Calculated properties

L12 AgCu3 by DFT (LDA) → density of states within about 0.4 eV of the Fermi level 0.295 states/eV per atom, energy of mixing from Ag and Cu in the Fm-3m structure 79.65 meV/atom
PtNiCuAl3 (P4mm), neutral Ni-on-Cu antisite, 24-atom cell by DFT (PBEsol) → density of states within about 0.4 eV of the Fermi level 0.305 states/eV per atom
rhombohedral WSiC2 (#160), gallium substituting for silicon, with 25% gallium by DFT (r2SCAN) → density of states within about 0.4 eV of the Fermi level 0.297 states/eV per atom
PbGe3 (P-4m2), neutral Pb vacancy, 32-atom cell by DFT (LDA) → density of states within about 0.4 eV of the Fermi level 0.243 states/eV per atom
Ru5Pt (Pmmn) by optB88-vdW → density of states within about 0.4 eV of the Fermi level 0.956 states/eV per atom
LaPtIn (P-62m) by DFT (LDA) → density of states within about 0.4 eV of the Fermi level 0.673 states/eV per atom
Hf2Zr2N3 (R3m) by DFT (r2SCAN) (remark: doubtful) → density of states within about 0.4 eV of the Fermi level 0.422 states/eV per atom
cubic Hg4Pt (#229), magnesium substituting for mercury, with 25% magnesium by DFT (PBEsol) → density of states within about 0.4 eV of the Fermi level 0.209 states/eV per atom
trigonal MoSi4C5 (#156), neutral silicon interstitial, supercell size: 40 atoms by GFN1-xTB (tight binding) → density of states within about 0.4 eV of the Fermi level 0.226 states/eV per atom
cubic ReO3 (Pm-3m), neutral C interstitial, 32-atom cell by DFT (PBEsol) (remark: doubtful) → density of states within about 0.4 eV of the Fermi level 0.272 states/eV per atom
monoclinic GaIr4Zr2Sr2 (#12), hafnium substituting for zirconium, with 25% hafnium by DFT (PBE) → density of states within about 0.4 eV of the Fermi level 0.612 states/eV per atom
tetragonal TaHfSi2 (#123), neutral hafnium-on-tantalum antisite defect, supercell size: 32 atoms by DFT (r2SCAN) → density of states within about 0.4 eV of the Fermi level 0.445 states/eV per atom
orthorhombic titanium monosilicide (TiSi) (#65), hafnium substituting for titanium, with 25% hafnium by DFT (LDA) → density of states within about 0.4 eV of the Fermi level 0.600 states/eV per atom
pyrite-type palladium diselenide, copper substituting for palladium, sublattice concentration 1/8 by DFT (r2SCAN) → density of states within about 0.4 eV of the Fermi level 0.544 states/eV per atom
rhombohedral Ta3HfC4 (#166), neutral hafnium-on-tantalum antisite defect, +3% biaxial strain in the (111) plane, 32-atom supercell by DFT (PBE) → density of states within about 0.4 eV of the Fermi level 0.309 states/eV per atom
Si5C3Ge2 (Cm), neutral Si vacancy (site 2 of 3), 30-atom cell by DFT (PBEsol) → density of states within about 0.4 eV of the Fermi level 0.132 states/eV per atom